Task: estimate the r2SCAN+rVV10 result for RbK2AsCl6 (R3).
Answer: NN As–Cl separation 2.47 Å, NN K–Cl separation 3.07 Å and NN Rb–Cl separation 3.12 Å

Q: What does r²SCAN give for Rh₂Ni₃Co (C2/m)?
A: The Ni–Ni nearest-neighbor distance is 2.51 Å, the NN Co–Rh separation is 2.53 Å and the NN Ni–Rh separation is 2.53 Å.

Task: estimate the r2SCAN+U result for RbCoRuF6 (P-1).
Answer: NN Co–F separation 1.97 Å, NN Ru–F separation 1.97 Å and NN Rb–F separation 3.02 Å

Q: What does r²SCAN give for C36 Zn₂Nb (P6₃/mmc)?
A: The Zn–Zn nearest-neighbor distance is 2.42 Å and the NN Nb–Zn separation is 2.91 Å.

Q: What does r2SCAN+rVV10 give for SrSnS2 (Cm)?
A: The NN Sn–S separation is 2.59 Å and the NN Sr–S separation is 2.98 Å.

Task: estimate the r2SCAN+rVV10 result for PuSbOS₂ (P2₁/m).
Answer: NN Pu–O separation 2.30 Å and NN Sb–S separation 2.43 Å

Task: estimate the r²SCAN result for MgCaBa₄ (P4/mmm).
Answer: NN Ba–Mg separation 3.78 Å and NN Ba–Ca separation 4.20 Å

Task: estimate the r2SCAN+rVV10 result for Sc₂CeTl₃S₆ (C2/m).
Answer: NN Sc–S separation 2.60 Å, NN Ce–S separation 2.81 Å and NN Tl–S separation 3.10 Å

Q: What does r²SCAN give for Ni3In (Pmmn)?
A: The Ni–Ni nearest-neighbor distance is 2.47 Å and the NN Ni–In separation is 2.62 Å.

Q: What does r²SCAN give for SrPd4B (Pnma)?
A: The NN Pd–B separation is 2.07 Å and the NN Sr–Pd separation is 3.03 Å.

Q: What does r²SCAN give for Zn₇Co₅Ca (Imm2)?
A: The Co–Co nearest-neighbor distance is 2.42 Å, the NN Co–Zn separation is 2.47 Å and the NN Ca–Zn separation is 2.87 Å.

Q: What does r2SCAN+rVV10 give for Sn₂TeSe₂ (Immm)?
A: The NN Sn–Se separation is 2.78 Å and the NN Sn–Te separation is 2.99 Å.

Task: estimate the r2SCAN+U result for beta-CrSr₂O₄.
Answer: NN Cr–O separation 1.75 Å and NN Sr–O separation 2.46 Å

Task: estimate the r2SCAN+rVV10 result for PtCa₃Ba (P1̄).
Answer: NN Ca–Pt separation 2.80 Å and NN Ba–Pt separation 2.96 Å

Task: estimate the r²SCAN result for CuO₅Se (P2₁2₁2₁).
Answer: O–O nearest-neighbor distance 1.22 Å, NN Se–O separation 1.71 Å and NN Cu–O separation 1.85 Å

Q: What does r²SCAN give for RhYC₂ (Amm2)?
A: The C–C nearest-neighbor distance is 1.34 Å, the NN Rh–C separation is 2.06 Å and the NN Y–C separation is 2.71 Å.

Q: What does r²SCAN give for ZrHfSc₁₄ (Amm2)?
A: The NN Sc–Hf separation is 3.18 Å, the NN Sc–Zr separation is 3.18 Å and the Sc–Sc nearest-neighbor distance is 3.19 Å.

Q: What does r²SCAN give for Al₆Au₂Ca₂Si₃ (I4mm)?
A: The Si–Si nearest-neighbor distance is 2.41 Å, the NN Au–Si separation is 2.47 Å, the NN Au–Al separation is 2.54 Å, the NN Al–Si separation is 2.55 Å, the NN Ca–Si separation is 3.18 Å and the NN Ca–Au separation is 3.22 Å.

Task: estimate the r²SCAN result for In₂PdMg₄ (Cmmm).
Answer: NN Mg–In separation 2.83 Å and NN Mg–Pd separation 2.86 Å

Task: estimate the r2SCAN+rVV10 result for LaSr₄Se₅ (I4/mmm).
Answer: NN La–Se separation 3.07 Å and NN Sr–Se separation 3.09 Å

Task: estimate the r²SCAN result for Ga₆Fe₆Tm (Immm).
Answer: Fe–Fe nearest-neighbor distance 2.49 Å, NN Fe–Ga separation 2.53 Å and NN Tm–Ga separation 2.83 Å

Task: estimate the r²SCAN result for FeIrSi (Pnma).
Answer: NN Ir–Si separation 2.44 Å and NN Fe–Si separation 2.49 Å

Q: What does r²SCAN give for LaZn2Ge (P4/mmm)?
A: The NN La–Ge separation is 3.06 Å and the Zn–Zn nearest-neighbor distance is 3.06 Å.

Q: What does r²SCAN give for Cu₂PtMg (P4/mmm)?
A: The Cu–Cu nearest-neighbor distance is 2.67 Å and the NN Mg–Pt separation is 2.67 Å.

Q: What does r2SCAN+rVV10 give for C₁₈H₁₂CoN₂S₂ (P2₁/c)?
A: The NN H–C separation is 1.08 Å, the NN N–C separation is 1.32 Å, the C–C nearest-neighbor distance is 1.37 Å, the NN C–S separation is 1.75 Å and the NN N–Co separation is 2.08 Å.

Task: estimate the r²SCAN result for Ga₃InIr₂Ca₂ (Cm).
Answer: NN Ir–Ga separation 2.54 Å, NN Ir–In separation 2.72 Å and NN Ca–Ir separation 2.88 Å

Q: What does r²SCAN give for CaLa12Ni6 (Im-3)?
A: The Ni–Ni nearest-neighbor distance is 2.54 Å, the NN La–Ni separation is 2.74 Å and the NN Ca–La separation is 3.85 Å.

Q: What does r2SCAN+U give for Cr₅Mn₃O₁₆ (Cm)?
A: The NN Cr–O separation is 1.85 Å and the NN Mn–O separation is 1.87 Å.

Task: estimate the r2SCAN+rVV10 result for InSnSe (I4/mmm).
Answer: NN In–Se separation 2.77 Å, NN In–Sn separation 2.93 Å and Sn–Sn nearest-neighbor distance 2.99 Å

Task: estimate the r²SCAN result for InPd₅S (P4/mmm).
Answer: NN Pd–S separation 2.47 Å and NN Pd–In separation 2.83 Å

Task: estimate the r2SCAN+rVV10 result for SnLaTe (I4/mmm).
Answer: Sn–Sn nearest-neighbor distance 3.09 Å and NN La–Te separation 3.22 Å

Task: estimate the r2SCAN+U result for NiS₂O₈ (R3).
Answer: NN S–O separation 1.45 Å and NN Ni–O separation 2.01 Å